First-principles data

[TASK] AlC₂Ta₂W in No. 156: density of electronic states g(E) within roughly 0.4 eV on either side of the Fermi level = 0.378 states/eV per atom
[MGGAC] CuPd₂ in No. 139, (101) slab, 13.2 Å thick film: work function = 4.78 eV
[r2SCAN+D3(BJ)] Ga₂In₂Se₃Te in No. 6: cell volume per atom = 28.5 Å³ per atom
[r2SCAN] AgAuBaMg₂ in No. 107, (100) slab, 4.5 Å thick film: mean nearest-neighbour (NN) spacing = 2.812 angstrom, film thickness t from the outermost nuclear positions = 2.707 angstrom, shortest interatomic distance d_min = 2.658 angstrom
[PBEsol] Ag3InTiSe4 in P-43m: effective mass of electrons = 0.91 m_e
[HSE06] BaGa₂Pd₂Y in No. 164, (112̄0) slab, 4.5 Å thick film (remark: doubtful: it includes the strain energy of another functional's geometry): surface energy σ = 0.95 J m-2
[PBEsol] CaSbSc in No. 139: heat of formation = -0.87 eV atom⁻¹
[BEEF-vdW] HfSe₈TiV₂, neutral Hf-on-vanadium antisite in a sheet, cell size N_atoms = 36: density of electronic states g(E) within roughly 0.4 eV on either side of the Fermi level = 0.442 states/eV per atom
[r2SCAN] L12 Fe₃Pt in No. 221, substitutional Ga on the Fe site, 1/24 substitution (remark: doubtful: the cells may differ in a second way, such as a distortion that only some of them made, so their differences needn't come from the stated change): substitution energy = -0.94 eV
[r2SCAN] CrMo₂N₂Ta in No. 99, substitutional Pb on the Ta site, 1/4 substitution (remark: doubtful): density of electronic states g(E) within roughly 0.4 eV on either side of the Fermi level = 0.418 states/eV per atom, spin polarization near EF = 7.29 %, total magnetization of the cell = 8.166 μ_B, maximum local spin moment = 2.579 μ_B
[r2SCAN] NNbO₂Sr in No. 99: cell length a = 3.934 angstrom, cell parameter along the c axis = 4.537 angstrom
[r2SCAN] CoIr₂Sc₃Sn₃ in No. 189, neutral Sn-site vacancy, cell size N_atoms = 27: average outward movement of the atoms coordinating the defect site = 0.091 angstrom, maximum host-atom displacement Δr_max = 0.124 angstrom
[PET-OMat-S (machine-learned potential)] Si in P21/m, neutral Si vacancy (site 3 of 9), 36-atom cell, from the pure elements (remark: doubtful: the cell, or its vacuum, may be too small for this result): ΔEf = 2.88 eV
[PBEsol] LuO₆Ra₂Sb in No. 225: static dielectric constant ε0 = 20.1
[HSE06] ScPd5Zn4 in P4/mmm, (110) surface, 4.5 Å film: density of electronic states g(E) within roughly 0.2 eV on either side of the Fermi level = 0.391 states/eV per atom
[PBEsol] CdS₃SeZn₃ in No. 28, neutral Zn-site vacancy (next to 3 S and 1 Se), relative to the pure elements, supercell of 32 atoms: ΔEf = 3.77 eV
[HSE06] Sn3Ge4Si3 in Imm2, B substituting for Sn (site 2 of 3), 1 in 9: substitution energy = 0.93 eV
[r2SCAN] In₃Mg₂MnS₈ in No. 166, neutral Mg-site vacancy, cell size N_atoms = 28: average outward movement of the atoms coordinating the defect site = 0.011 angstrom, maximum host-atom displacement Δr_max = 0.121 angstrom
[r2SCAN+SOC] Ca₄N₂Pd in No. 63, substitutional Sr on the Ca site (4-fold site), 1/16 substitution: calculated maximum gap around the Fermi energy = 0.758 eV, calculated E_LUMO − E_HOMO = 0.758 eV
[r2SCAN] CsO₂Tl in No. 166: cell volume per atom = 18.4 Å³ per atom
[WC] Zr3Ni2PdAl3 in P-62m: calculated Eg = 0.00 eV
[r2SCAN+SOC] CaRhBi in Pnma, (010) surface, 9.3 Å film (remark: doubtful: it includes the strain energy of another functional's geometry): surface energy σ = 0.77 J m-2
[PBEsol] MgMnP in No. 129: density of electronic states g(E) within roughly 0.2 eV on either side of the Fermi level = 0.509 states/eV per atom, spin polarization near EF = -30.61 %, maximum local spin moment = 1.528 μ_B
[HSE06] As₂Cu₂Y in No. 164, (112̄0) slab, 4.0 Å thick film: work function = 4.56 eV